{"compound": "Mo5Os4Ir15", "space_group": "P-3m1", "system": "(0001) surface", "method": "RPBE", "DFT-RPBE adsorption energy E_ads of O [eV]": -0.18, "DFT-RPBE adsorption energy E_ads of N [eV]": -0.25, "difference in energy of adsorption (N minus O) at the GGA-RPBE level [eV]": -0.06}